First-principles data

## LaInI4 (Amm2)
r2SCAN+rVV10 results
energy of formation: -1.28 eV per atom

## Ag2IrNbS4 (R3m)
r2SCAN+rVV10 results
density: 6.79 g/cm³
energy above competing phases: 41 meV/atom
cohesive energy: 4.76 eV/atom

## LaNiSn3 (I4mm), spin polarisation off
r2SCAN results
volume: 24.1 Å³ per atom

## YSnSbO6 (P312)
a calculation of effective masses (r2SCAN on HSE06's structure, without spin-orbit coupling) results
hole mass in the lightest direction: 3.31 mₑ
hole mass in the heaviest direction: 9.17 mₑ
holes' distance to the next band at their edge: 0.34 eV
electrons' least distance to the next band, among the states near their edge: 2.97 eV
holes' least distance to the next band, among the states near their edge: 0.00 eV